Na2AgBi3ZrS8 (space group C2/m) was studied in DFT-HSE06, where its mean distance from Ag to its 6 nearest neighbours equals 2.862 Å and its mean distance from Na to its 6 nearest neighbours equals 2.885 Å.
Within r2SCAN+D3(BJ)-ATM, Pt2YLa(010) (space group Amm2, no. 38) (5.7 Å film) is found to have a work function of 3.32 eV.
Pb3Se2S (space group Cmcm, no. 63) was studied in DFT-HSE06, where its calculated band gap equals 0.24 eV.
MgHgZn2TeSe3 (space group P1) was studied in DFT-PBEsol, where its transverse speed of sound in a polycrystal equals 1.840 km/s and its elastic Debye temperature equals 207.2 K.